| crystal | case | functional | remark | result |
|---|---|---|---|---|
| carbon impurity at the (11-22)[1-100] symmetric tilt boundary in hexagonal close-packed ruthenium | area per solute atom of 0.95 nm² | PBEsol | the same calculation in r2SCAN missed its lab check | solute trapping energy at the most stable trap site relative to an interstitial site in bulk Ru, negative if trapped -0.98 eV |
| C at the Ru(0001)/N-terminated WC-type TaN(0001) coincidence interface | ground-state interstitial site, one solute per 1.01 nm² of interface, 16:13 surface-cell match, rotation angle 13.9°, TaN under 2.2% and 2.2% in-plane strain | r2SCAN | not checked against measurements; an idealized interface, with no sites tried inside the TaN | impurity segregation energy, bulk Ru interstitial site as zero (negative = exothermic segregation) -0.62 eV |